Calculations on a complex of a substitutional lithium impurity at the aluminum site and a substitutional zinc impurity at the aluminum site in AlN (charge 0, spin 3/2, about Cs symmetry, nucleus: N with 3 Al at 1.89 to 1.92 Å and 1 Li at 2.13 Å, with the most spin, mean of 2 alike) with DD-PBE0 on HSE06 geometries yield a ¹⁴N isotropic hyperfine coupling constant of 6.19 MHz, an axial part b of the ¹⁴N hyperfine interaction (A∥ = a_iso + 2b) of 11.5 MHz, a ¹⁴N NQCC of 5.57 MHz and a net unpaired spin inside the atomic Voronoi polyhedron of 0.738 electrons.